With rev-vdW-DF2, we obtain for PdBrCl [Cc] a lattice constant a of 12.37 Å, a lattice constant b of 3.856 Å, a lattice constant c of 6.463 Å, a density of 4.885 g/cm³, a mean distance to the nearest neighbour of 2.373 Å and a β of the conventional cell of 101.9 °.
With PBEsol, we obtain for ordered Ga0.5Al0.5N [P3m1, trigonal] a lattice constant a of 3.148 Å, a lattice constant c of 5.100 Å, a density of 4.731 g/cm³, a mean distance to the nearest neighbour of 1.910 Å, a shortest distance from Al to its first shell of neighbours of 1.899 Å and a longest distance from Al to its first shell of neighbours of 1.907 Å.